Computed values

crystal, space group, case, method, remark, result
ordered Mg1.5Zn0.5In, No. 123, "neutral magnesium-on-indium antisite defect, 24 atoms/cell", M06-SX, -, mean density of states in a window of roughly ±0.4 eV centred on E_F 0.308 states/eV per atom
Ta2Pt9Ni, P4/mmm, "neutral Pt vacancy (site 3 of 4), 24-atom cell", BEEF-vdW, -, mean density of states in a window of roughly ±0.4 eV centred on E_F 0.752 states/eV per atom; DOS spin polarization near E_F -26.09 %; net spin magnetic moment per cell 1.955 μB; highest spin moment of any atom 0.630 μB
AgCuAl2S4, No. 121, "(100) surface, film thickness 5.3 Å", HSE06, -, computed E_g (direct) 2.053 eV
NbW3, Fm-3m, -, optB86b-vdW, doubtful: it includes the strain energy of another functional's geometry, formation enthalpy -0.1 eV atom⁻¹